Calculated properties

tetragonal Ni₂HfSi₂ (I4/mmm, no. 139), +1% equibiaxial strain in (001)
functional: DFT (PBEsol)
mean atomic volume: 13.3 Å³/atom

PbTiCSn (Pmm2), at 2 GPa
functional: PBE+D3(BJ)
mean atomic volume: 21.1 Å³/atom

monoclinic Si₅GeSb₈ (Cc, no. 9)
functional: DFT (LDA)
mean atomic volume: 28.5 Å³/atom

orthorhombic TiMnSrSe₄ (Imma, no. 74), +1.5% equibiaxial strain in (001)
functional: PET-OMat-S (machine-learned potential)
mean atomic volume: 26.8 Å³/atom